{"compound": "4H-SiC", "space_group": "P63mc", "system": "F on C's site, on the quasi-cubic site of C, net spin 0 μB at charge +1 and 1 μB at charge 0", "method": "DD-r2SCAN", "remark": "from an extrapolated curve; such values missed their lab check", "ΔE_rel at q = 0, initial geometry q = +1 [eV]": 0.55, "S (q = 0, from the q = +1 geometry)": 13}
{"compound": "2H-molybdenum disulfide", "space_group": "P6_3/mmc", "system": "As interstitial (As_i)", "method": "DD-RSH-CAM", "remark": "a lower state may be missing; a charge may not be stable; a further charge may be stable; this method missed its lab check", "most positive stable charge [e]": 3}
{"compound": "HCl on clean Re(0001)", "system": "undissociated, 0.95 molecules/nm²", "method": "r2SCAN+rVV10", "remark": "at best metastable, as a reacted form is lower in r2SCAN+rVV10", "shortest bond from adsorbate Cl to surface Re [Å]": 2.70, "largest change in Cl-H bond length on adsorption [Å]": 0.014}
{"compound": "amorphous 4:2:3 indium-gallium-zinc oxide", "system": "O atom (bonded to 1 In and 3 Zn; 3.90 Å from the defect) at an O vacancy (charge +2; the missing O was bonded to 3 In and 1 Ga; nearest metals In at 2.0 Å, In at 2.4 Å, In at 2.7 Å, Ga at 2.9 Å and In at 3.2 Å)", "method": "DFT-r2SCAN", "remark": "such values missed their lab check; a learned potential made the glass", "¹⁷O C_Q [MHz]": -2.13, "EFG tensor asymmetry": 0.11}